Ni2Ru2MoTaSi6 (Cm, monoclinic) by r²SCAN -> volume 14.9 Å³ per atom
Ta2LiNaS4 (P-3m1, trigonal) by r2SCAN+D3(BJ) -> lowest optical phonon at the zone centre (negative if imaginary) 48.71 cm⁻¹, mean electronic relative permittivity 10.44, long-wavelength refractive index (mean over directions) 3.232
Ga2Ru3B2 (Cmmm, orthorhombic) by HSE06 -> density of states within about 0.2 eV of the Fermi level 0.249 states/eV per atom, shear modulus (Hill average) 74.10 GPa, Young's modulus (Hill average) 202.8 GPa, Poisson's ratio (Hill average) 0.368, longitudinal speed of sound in a polycrystal 6.009 km/s, transverse speed of sound in a polycrystal 2.745 km/s
Ba2CoCuN (P4/mmm) by MS0 -> volume 22.8 Å³ per atom